Calculated properties

Crystal, Case, Theory, Remark, Result
InGaZnO4 quenched into the amorphous state at 3 K ps⁻¹, "In atom (with a share of the trapped electrons; neighbours O at 2.09, 2.11, 2.14 and 2.33 Å; nearest metal Ga at 2.63 Å; 1.98 Å from the defect) at an O vacancy holding one H (charge -1; as H on metal; the missing O was bonded to 2 In, 1 Ga and 1 Zn; nearest metals Zn at 1.7 Å, Ga at 1.7 Å, In at 2.0 Å, In at 2.3 Å and Zn at 3.2 Å)", HSE06 ΔSCF on r²SCAN geometries, "not checked against measurements; a learned potential made the glass; it may ionize in a larger cell; metals trap two of the electrons, and in HSE06 such forms are almost never as stable as charge +1; without the cell's charged background, about 0.2 eV higher per unit of positive charge", indium 3d core-level binding energy minus its mean value in the film without defects -0.54 eV
Mo(110) slab with a p(2×1) array of O adatoms in threefold-coordinated hollows (½ monolayer), "Hf atom (bonded to 12 C) of intact adsorbed HfCp2Me2, coverage = 0.89/nm2", PBEsol ΔSCF on r²SCAN+rVV10 geometries, "its lab check passed, but had no case like this; its calibration, in a metal, may not carry over; at best metastable, as a reacted form is lower; less sure for a transition metal in a compound", "binding energy of the Hf 4f7/2 photoemission line (zero at the Fermi level, calibrated using one measured line) 15.63 eV"
Se_S defect in a free-standing GaS monolayer, -, HSE06, the defect holds the carrier little better than the perfect sheet does; such values missed their lab check, (0/+) CTL above the VBM -0.28 eV; donor ionization energy (0/+) 3.52 eV; ε(+1/0) vs. vacuum -7.06 eV; (2-/0) CTL above the VBM 3.89 eV; (2-/0) CTL below the CBM -0.65 eV; ε(0/-2) vs. vacuum -2.89 eV
"thermal ALD of CoAl on Al/Co-terminated CoAl(110) from Co(iPr-amd)2, then Al(N(CH3)2)3, then H2", "doses: 10 Pa for 2 s then 100 Pa for 10 s then 100 Pa for 10 s, with 5 s purges, iPr-amd: N,N'-diisopropylacetamidinate", a mean-field microkinetic model on rev-vdW-DF2 (worse than guessing on published processes), "this model missed its lab check; the precursor already loosens a ligand as it lands; the model has no sink for the precursor's carbon, so any that stays limits growth; no growth of CoAl, with solid AlN favoured; that may be false, as this functional puts deposition too far uphill; not yet steady", net growth per cycle (GPC) of Al at 200 °C 0.87 atoms/nm²; net growth per cycle (GPC) of Co at 200 °C 0.00 atoms/nm²